Calculated properties

reaction Mo(CH2CHCH2)Cp(CO)2* → Mo(CH2CHCH2)(CO)2* + (Cp)* on Mo(321) precovered with 1.8 (Cp) per nm², 1.67 nm² cell by optB88-vdW//rev-vdW-DF2 (remark: the same calculation in rev-vdW-DF2 missed its lab check on clean surfaces' barriers; an adsorbate's ring lies on the surface, and has nearly left its metal; it may split as it lands; the barrier may be far too high, as the path may not begin at the reactant's lowest pose; a lower path, on which other bonds change too, may exist; only an estimate, as no saddle converged) -> activation barrier relative to the adsorbed reactant 4.69 eV
the reaction CCF* → CF* + C* on Ir(100) by rev-vdW-DF2 (remark: this method missed its lab check) -> activation barrier relative to the adsorbed reactant 0.99 eV
the reaction SiH2Cl2* → SiHCl2* + H* on Si-terminated CoSi2(111) precovered with 3.4 (EtCp) per nm², 1.49 nm² cell by optB88-vdW//rev-vdW-DF2 (remark: the same calculation in rev-vdW-DF2 missed its lab check on clean surfaces' barriers; the layer has a lower arrangement that the search missed; the barrier may be too high, as the path starts above the reactants' lowest state; DFT didn't follow the whole path) -> activation barrier relative to the adsorbed reactant 0.70 eV, transition-state energy referenced to the vapor-phase reactant 0.17 eV
dissociation of adsorbed CHOH into adsorbed HCO and H on the Al/Ru-terminated RuAl(110) surface by rev-vdW-DF2 (remark: this method missed its lab check; further bonds break past the saddle) -> activation barrier relative to the adsorbed reactant 0.69 eV
the reaction CH3OH* → CH3* + OH* on Rh(211) precovered with 1.7 (Cp) per nm², 1.78 nm² cell by r2SCAN+rVV10//rev-vdW-DF2 (remark: the same calculation in rev-vdW-DF2 missed its lab check on clean surfaces' barriers; the layer rearranges into a higher form than its reference, and a lower one may exist; the search may have missed a lower arrangement of the layer; the slab's lower magnetic state isn't used) -> activation barrier relative to the adsorbed reactant 1.65 eV, activation barrier for the back reaction starting from separately adsorbed products 2.75 eV, transition-state energy referenced to the vapor-phase reactant 0.79 eV
cyclo[C(CH3)N(CH3)SiH2N(CH3)]* + * → cyclo[C(CH3)N(CH3)SiHN(CH3)]* + H* on Ni/Si-terminated NiSi(010), Miller indices referred to axes with b < a < c by r2SCAN+rVV10//rev-vdW-DF2 (remark: the same calculation in rev-vdW-DF2 missed its lab check) -> activation barrier relative to the adsorbed reactant 0.30 eV
reaction HfH(cyclo[CCHCHCHCH])* → Hf(cyclo[CCHCHCHCH])* + H* on Hf/N-terminated HfN(100) by RPBE//rev-vdW-DF2 -> activation barrier relative to the adsorbed reactant 1.33 eV
*CH3CH2OH → *CH3CHOH + *H on PF3*-precovered Ru(0001), 2.9 PF3* nm⁻², 1.02 nm² cell by optB88-vdW//rev-vdW-DF2 (remark: the same calculation in rev-vdW-DF2 missed its lab check on clean surfaces' barriers) -> activation barrier relative to the adsorbed reactant 0.82 eV, activation barrier for the back reaction starting from separately adsorbed products 0.76 eV, transition-state destabilization relative to the clean surface, both energies referenced to the gas (positive = less stable) -0.18 eV
the reaction CF3C(O)CC(CF3)O* → CF2C(O)CC(CF3)O* + F* on Al/Cu-terminated θ-CuAl2(101) by rev-vdW-DF2 (remark: this method missed its lab check) -> activation barrier relative to the adsorbed reactant 0.22 eV
reaction Cu(cod)* → Cu(cyclo[CH2CH2CHCHCH2CHCHCH])* + H* on Al/Cu-terminated η2-CuAl(001) (axes b < c < a), cod: 1,5-cyclooctadiene by rev-vdW-DF2 (remark: this method missed its lab check; the barrier may be too low, as DFT didn't follow the whole path) -> activation barrier relative to the adsorbed reactant 1.10 eV
the reaction SiCl4* → SiCl3* + Cl* on Si-terminated Mo3Si(110) precovered with 3.0 CO per nm², 1.35 nm² cell by optB88-vdW//rev-vdW-DF2 (remark: the same calculation in rev-vdW-DF2 missed its lab check on clean surfaces' barriers; DFT didn't follow the whole path) -> activation barrier relative to the adsorbed reactant 0.41 eV
the reaction Si2Cl6* → SiCl2SiCl3* + Cl* on Si-terminated NbSi2(10-12) precovered with 13.7 F per nm², 1.53 nm² cell by rev-vdW-DF2 (remark: this method missed its lab check on clean surfaces' barriers; the surface itself rearranges; may include a further rebuilding of the surface) -> activation barrier relative to the adsorbed reactant 2.12 eV, transition-state energy referenced to the vapor-phase reactant 1.60 eV
dissociation of adsorbed SiH3Cl into SiH3* and Cl* on Si-terminated MoSi2(112) (tetragonal phase) bearing 9.7 CO per nm², 1.24 nm² cell by optB88-vdW//rev-vdW-DF2 (remark: the same calculation in rev-vdW-DF2 missed its lab check on clean surfaces' barriers; the surface itself rearranges; the layer rearranges into a lower form than its reference; an adsorbed state may be short-lived; the layer has a lower arrangement that the search missed; counts from the reactant's rearranged layer; the top may be too high, as its layer is in a higher form than the reactant's; may include a further rebuilding of the surface; only an estimate, as no saddle converged) -> activation barrier relative to the adsorbed reactant 2.06 eV
dissociation of adsorbed AlClF into AlF* and Cl* on Al-terminated ZrAl3(110) (D0₂₃ structure) by RPBE//rev-vdW-DF2 -> activation barrier relative to the adsorbed reactant 0.37 eV